First-principles data

Calculations on a surface O atom (bonded to H and Hf, and to Al of the adsorbate; donating an H bond to O; level with the adsorbate-free surface's top heavy atom) beside intact adsorbed Al(NMe2)3 on surface-hydroxylated m-HfO₂(1̄11) (2.3 OH_t and 2.3 OH_br per nm²) (at a coverage of 0.76/nm²) with HSE06 ΔSCF on r²SCAN+rVV10 geometries (remark: its lab check passed, but had no case like this) yield a binding energy E_b of the oxygen 1s level with respect to the vacuum level of the surface without adsorbates (calibrated to one measured line) of 537.03 eV and a binding energy offset of the oxygen 1s photoemission peak from the substrate's own peak of 1.83 eV.
With PBEsol on r²SCAN geometries, we obtain for Ir migration by the vacancy mechanism in Ni2Al3 (space group P-3m1) (on Al's site, paired with a vacancy of Al, rich limits set by the pure elements or spontaneous vacancies, ignoring other compounds) (remark: the same calculation in r2SCAN missed its lab check; diffusion in real samples may be far faster) a Q with thermal equilibrium vacancies (Ni-rich limit) of 3.17 eV and a Q with thermal equilibrium vacancies (Al-rich limit) of 4.20 eV.
Calculations on interstitial Zn in zinc-blende AlAs (space group F-43m) (in the lowest form on its migration path) with HSE06 (remark: a rival form or path lies close; not checked against measurements) yield a relaxation volume ΔV_rel of the 0 charge state of 13.0 Å3.
With rev-vdW-DF2//r²SCAN+rVV10, we obtain for the reaction Li* + F* + H2O(g) → Li vacancy + Li(OH)(g) + HF(g) at a top Li atom (originally bonded to 5 F) on (100) LiF (1.18 nm² surface cell) (remark: r2SCAN+rVV10 missed its lab check on which materials etch) an overall reaction energy per removed atom of 4.54 eV.
With RPBE, we obtain for an ordered alloy with C substituting for 1 of 8 In atoms in indium(III) phosphide (space group F4̄3m, cubic) (R3m In₇CP₈ cell, zero net charge, [111] tensile loading, transverse and shear stresses relaxed) (remark: may be of another magnetic state; the cell distorts with no load, and only one orientation of that was followed) a σ_true (tension, ε = 15%) of 6.35 GPa, a σ_true (tension, ε = 16.2%) of 6.27 GPa and a σ_true (tension, ε = 17.5%) of 5.96 GPa.
Calculations on the recoil ejection of O from the surface of rearranged form of bare monoclinic ZrO2(001) (kick along the outward normal to the O atom, which has 2 O-Zr bonds to the surface and is outermost, 1.07 nm² cell at 0 K) with r²SCAN+rVV10 on r²SCAN geometries (remark: not checked against measurements) yield an unrelaxed removal energy of neutral O (all atoms fixed) of 9.42 eV.
Calculations on the Mo adatom on the Si-terminated (101) surface of C11b MoSi₂ (non-reconstructed surface, lowest-γ termination) with r²SCAN (remark: this method missed its lab check on pure metals' adatoms; a lower path may exist; this ideal face wouldn't be stable in equilibrium; may not be converged with the cell's size) yield a diffusion activation energy normal to [010], including the defect formation energy, for the stoichiometric crystal at 300 °C of 3.77 eV.
Calculations on a free-standing (0001) film of 6 cation layers cut from wurtzite (P63mc) ZnO (2×2 cell, with 1 × (NH2⁻ added on the positive face and H⁺ added on the negative face) per 36 Å² cell) with r²SCAN+rVV10 (remark: not checked against measurements) yield a mean Bader charge of the cations in cation layer 1 from the face the polarization points toward of 1.22 e, a mean Bader charge of the cations in cation layer 2 from the face the polarization points toward of 1.26 e, a mean Bader charge of the cations in cation layer 3 from the face the polarization points toward of 1.27 e, a mean Bader charge of the cations in cation layer 4 from the face the polarization points toward of 1.27 e, a mean Bader charge of the cations in cation layer 5 from the face the polarization points toward of 1.27 e and a mean Bader charge of the cations in cation layer 6 from the face the polarization points toward of 1.29 e.
Calculations on diffusion of the interstitial B along the coincidence interface of tetragonal MoSi2(110) with Ti-terminated TiN(111) (4:9 coincidence cell, rotation angle 0.1°, TiN strained by 0.9% and 0.6%) with RPBE (remark: the same calculation in r2SCAN missed its lab check; an idealized interface) yield a migration energy along [1̄11] of 2.30 eV, a migration barrier in the plane, perpendicular to [1̄11] of 2.30 eV, a minimum migration barrier over directions, relative to the bulk value of 0.51 eV and a migration barrier in the easiest direction minus the bulk's, plus the segregation energy of -0.97 eV.
Calculations on the reaction H(surface) + HBr(g) → Br(surface) + H2(g) on Ge(110) with top-site H termination (one H per top Ge atom) and 8.8 Br per nm² substituted for H (1.36 nm² surface cell) with HSE06//r²SCAN+rVV10 (remark: r2SCAN+rVV10 missed its lab check on metals; a rebuilt layer, which a real surface needn't reach) yield an integral reaction energy at this coverage, averaged from zero coverage of -0.36 eV and an average ΔE of reaction over the coverage range from 6.6 per nm² to the present coverage of -0.08 eV.
With r²SCAN, we obtain for an O atom (bonded to 1 In, 1 Ga and 1 Zn; to 1 In, 2 Ga and 1 Zn without the defect; 2.79 Å from the defect) at interstitial H (charge -1; as a hydroxyl; nearest metals Ga at 2.4 Å, Ga at 2.6 Å, Ga at 2.6 Å, Zn at 2.7 Å and Zn at 2.8 Å) in amorphous indium gallium zinc oxide with an atomic ratio of In:Ga:Zn = 1:1:4 (remark: such values missed their lab check; a learned potential made the glass; it may ionize in a larger cell; metals trap two of the electrons, and in HSE06 such forms are almost never as stable as charge +1; includes a lasting rearrangement of the glass; the sign means little, as η is near 1) a ¹⁷O quadrupolar coupling constant C_Q of 4.01 MHz and an electric field gradient asymmetry parameter of 0.95.
Calculations on N replacing O next to a vacant O site in zircon-type hafnium orthosilicate (in the energetically most favorable arrangement on its migration route) with r²SCAN (remark: a rival form or path lies close; not checked against measurements) yield a lowest principal value of the elastic dipole tensor for q = -1, E_F = E_VBM (positive = expansive) of -3.5 eV, a middle of the three eigenvalues of the elastic dipole P, charge state q = -1, Fermi level pinned at the VBM, P > 0 for expansion of 0.2 eV and a most positive principal value of the elastic dipole tensor for charge state -1, Fermi level pinned at the VBM (positive for an expansive defect) of 0.5 eV.
Calculations on an O atom (bonded to 4 Zn; 3.41 Å from the defect) (the higher in coupling of 2 such) at interstitial H (charge +1; as a hydroxyl; nearest metals Zn at 2.2 Å, Zn at 2.4 Å, Zn at 2.6 Å, Zn at 2.7 Å and In at 2.8 Å) in amorphous In-Zn oxide (In:Zn = 1:5) with HSE06 on r²SCAN geometries (remark: such values missed their lab check; a learned potential made the glass) yield a ¹⁷O quadrupolar coupling constant C_Q of 3.20 MHz.
With rev-vdW-DF2, we obtain for the band of the Si-O stretch of OH bonded to Si (3 modes per cell) at the reacting site after the step O-HfCl3* + N2H4 → O-HfCl2(NHNH2)* + HCl (earlier: HfCl4 binds at O-H and loses Cl as HCl) on α-cristobalite SiO2(101) with 4.9 single silanols per nm² (1.6 nm² cell) (remark: not checked against measurements; the product may have lower forms) an IR intensity per cell with the field normal to the surface of 84 km/mol.
Calculations on an ordered monolayer of the carboxylic acid C13H23F3O2 (R-COOH → RCOO* + H*, R = 12,12,12-trifluorododecyl, H* on a surface anion) on bare (101̄0) surface of GaN (coverage 2.43 molecules nm⁻², 2 per surface cell) with r²SCAN+rVV10 on rev-vdW-DF2 geometries (remark: this kind of calculation missed its lab check; such changes were mostly too negative) yield a work function change upon coating (vacuum level shift, no band bending) of -0.52 eV.
With r²SCAN ΔSCF on r²SCAN+rVV10 geometries, we obtain for a Si atom (in SiH3; bonded to 3 H, and to Al of the surface) of the adsorbed product of the step SiH3(NiPr2) → SiH3* + NiPr2* on bare Al(111) slab (at a coverage of 0.91/nm²) (remark: not checked against measurements; the product may have lower forms) a vacuum-referenced Si 2p3/2 BE shift (adsorbate-free substrate's work function added) from the gas-phase SiH₃(NiPr₂) value for Si with bonds to 3 H and N of -2.97 eV, an initial-state part of the Si 2p3/2 shift (relative to Si bonded to 3 H and N in gaseous SiH3(NiPr2), after adding the adsorbate-free surface's work function) of -0.16 eV and a final-state (screening) part of the Si 2p3/2 shift (relative to Si bonded to 3 H and N in gaseous SiH3(NiPr2), after adding the adsorbate-free surface's work function) of -2.81 eV.
With harmonic transition-state theory on rev-vdW-DF2, we obtain for the reaction Ni(tmeda)Cl2* → Ni(tmeda)Cl* + Cl* on Ni/Si-terminated NiSi(111) precovered with 2.6 H per nm² (1.54 nm² cell, tmeda: tetramethylethylenediamine) (remark: this method missed its lab check on clean surfaces' barriers; any barrier to entering the layer is left out; may be too fast, as any rise to the separated fragments isn't counted) a log10 of the reactive sticking probability at 300 °C, assuming no blocking by the layer of 0.0.
Calculations on a C atom (bonded to H, 2 C and Zr) of intact adsorbed ZrCp(NMe2)3 on bare (0001) face of beta-Si₃N₄ (at a coverage of 0.67/nm²) with r²SCAN+rVV10 (remark: the surface is metastable, as it has a lower form; partly dissociated, with a bond stretched by over 18%) yield a C–H bond length of 1.10 Å, a length of the C–C bond of 1.47 Å, a C–Zr bond length of 2.54 Å and a height z (z = 0 at the top heavy atom of the adsorbate-free surface) of 3.5 Å.
Calculations on gaseous Ti(CF3)4⁻ (doublet, anion of: tetrakis(trifluoromethyl)titanium) with ωB97X-D3(BJ) yield a ZPVE of 1.372 eV.
Calculations on a Zn atom (bonded to 4 O; 3.78 Å from the defect) at an O vacancy (charge 0; the missing O was bonded to 2 Ga and 2 Zn; nearest metals Ga at 1.5 Å, Zn at 1.5 Å, Ga at 1.9 Å, Zn at 2.9 Å and Ga at 3.5 Å) in amorphous Ga-Zn oxide (Ga:Zn = 1:2) with r²SCAN (remark: not checked against measurements; a learned potential made the glass; with the core hole its sign may differ) yield an initial-state Zn 1s core-level shift (CLS) from the mean Zn binding energy in the defect-free film of -0.34 eV and a defect-induced initial-state shift in the Zn 1s binding energy of the same atom of -0.03 eV.
With r²SCAN ΔSCF, we obtain for Si replacing Al next to Y replacing Al in corundum (aluminum oxide) (charge +1, atom: Si with 6 O at 1.79 to 1.86 Å, part of the defect) (remark: such values missed their lab check; the frozen core may make Si's shifts 10 to 20% too large) a Si 2p core-level binding energy shift relative to substitutional Si on the Al site in charge state +1 of -0.16 eV, an initial-state component of the Si 2p XPS chemical shift, referenced to silicon substituting for aluminum in the +1 charge state of -0.13 eV and a core-hole screening contribution to the Si 2p binding-energy shift with respect to substitutional Si_Al with charge +1 of -0.03 eV.
With r²SCAN, we obtain for an In atom (bonded to 6 O; 2.56 Å from the defect) at interstitial H (charge -1; as a hydroxyl; nearest metals Zn at 2.5 Å, In at 2.6 Å, In at 2.6 Å, Zn at 2.7 Å and In at 2.9 Å) in amorphous In-Zn oxide (In:Zn = 2:1) (remark: such values missed their lab check, which had only other elements; a learned potential made the glass; it may ionize in a larger cell; metals trap two of the electrons, and in HSE06 such forms are almost never as stable as charge +1; includes a lasting rearrangement of the glass) an indium-115 quadrupolar coupling C_Q of -125 MHz and an electric field gradient asymmetry parameter of 0.80.
Calculations on HNMe2 adsorbed on Si(111), with one OH on each top Si atom (coverage 0.87 per nm², intact) with r²SCAN+rVV10 (remark: an idealized termination; some Bader basins are ill defined) yield a Bader charge on the adsorbate (net, positive for electron loss) of 0.11 e.
Calculations on an ordered monolayer of the carboxylic acid C12H25NO2 (R-COOH → RCOO* + ½ H2, R = 11-aminoundecyl) on adsorbate-free Ru(0001) surface (coverage 4.54 molecules nm⁻², 2 per surface cell) with rev-vdW-DF2 (remark: not checked against measurements) yield a reaction energy per molecule relative to the uncoated surface and gas-phase molecules (negative = favorable) of -2.26 eV, an area-normalized reaction energy with respect to the uncoated substrate and the vapor (negative values favorable) of -10.2 eV/nm² and a substrate workfunction (WF) before SAM deposition of 5.34 eV.
Calculations on rutile-type TiO₂ with 1 Zn and 2 Sb substituted on the Ti sublattice per 16-formula-unit cell (most stable ordering identified (P1), optimized at zero stress, undistorted rutile axes labeled so that a ≤ b) with PBEsol (remark: not checked against measurements; the rutile cell can't hold a distortion that may lower it; functionals disagree on whether it's polar; the cell is polar, so this may be a frozen ferroelectric's response; undoped rutile TiO2 comes out much too soft; includes local shifts around the defects) yield an ionic contribution to the polarization based on formal charges of 9.4 μC/cm².
With r²SCAN+rVV10, we obtain for hexafluorobutadiene adsorbed on bare hexagonal La2O3(0001) (adsorbed as the whole molecule, 0.83 per square nanometre) (remark: not checked against measurements; at best metastable, as a reacted form is lower in r2SCAN+rVV10) an E_slab+ads − E_slab − E_ads,free of -1.98 eV.
Calculations on a single Sb adatom on TiN(111), with a full layer of NH in the places of the next N (unreacted with the surface) with PBEsol (remark: the same calculation in r2SCAN+rVV10 missed its lab check; the intact adatom is only metastable; an idealized termination) yield an E_b = E_slab + E_atom − E_slab+atom of 1.16 eV.
With optB88-vdW//rev-vdW-DF2, we obtain for Al(CH₃)₂Cl* → Al(CH₃)₂* + Cl* on a NiAl(110) slab (Al/Ni-terminated) with a preadsorbed EtCp coverage of 3.0 nm⁻² (surface cell area 1.64 nm²) (remark: the same calculation in rev-vdW-DF2 missed its lab check on clean surfaces' barriers; getting through the layer probably has a higher barrier) a saddle-point energy with respect to the gaseous reactant of 0.17 eV.
Calculations on the aqueous cleavage of the Si-H bond of SiH2(OH)-H by HF2⁻ (3 further explicit waters, etchant at 1 mol/L, associative path) with r²SCAN-D4/SMD//B3LYP-D4 (remark: this method missed its lab check) yield a reactant-complex free energy at 25 °C, referenced to the free reactants of 12.6 kJ mol⁻¹, a free energy of the Si–F bond-forming transition state TS1 relative to the isolated reactants at 25 °C of 38.6 kJ mol⁻¹, a Gibbs free energy of the intermediate (adduct) relative to the separated reactants at 25 °C of 26.7 kJ mol⁻¹, a ΔG‡ of TS2 (Si–H scission with H transfer, 25 °C) measured from the separated reactants of 36.7 kJ mol⁻¹ and a ΔG of the product complex vs. separated reactants (25 °C) of -92.4 kJ mol⁻¹.
With HSE06, we obtain for Na on Mg's site next to a vacancy of O in MgO (space group Fm-3m) (charge 0, spin 1/2, about C4v symmetry, nucleus: O with 5 Mg at 2.02 to 2.11 Å and 1 Na at 2.21 Å, 4.8 Å from the atom with the most spin, mean of 4 alike) an isotropic ¹⁷O HFCC of -8.77 MHz, a ¹⁷O anisotropic hfi parameter (A∥ − a)/2 of -1.87 MHz, a ¹⁷O quadrupole coupling constant of 1.16 MHz, an asymmetry parameter η of 0.39, a N↑ − N↓ in the atom's Voronoi cell of 0.011 electrons and a net s-electron spin within the atom's projector augmented-wave sphere of 0.001 electrons.
Calculations on Mg substituting for Ru at the Σ3 (111)[11̄0] symmetric tilt grain boundary in CsCl-type RuAl (6.49 solute atoms/nm²) with r²SCAN (remark: the solute changed the boundary's structure) yield a minimum Mg–Ru separation of 2.65 Å, a minimum Mg–Al separation of 2.79 Å, a net Bader charge of the Mg solute atom of 1.59 e and an extra boundary-normal displacement of the grains compared with the clean boundary (positive = expansion) of 0.16 Å.
Calculations on Hf(N(CH3)2)2Cp(NH) adsorbed on Hf/N-terminated HfN(100) with RPBE//rev-vdW-DF2 (remark: the same calculation in rev-vdW-DF2 missed its lab check) yield a formation energy ΔE_f with respect to solid hafnium and gaseous CH₄, NH₃ and H₂ of 8.06 eV.